Compound & System & Functional & Remark & d_NN(Mg–O) at q = +3 [Å] & Magnitude of the Mg displacement from its lattice site for defect charge +3 [Å] \\
\hline
A-type La2O3 & Mg atom occupying a La lattice site & HSE06 & this charge state isn't settled & 1.94 & 0.80 \\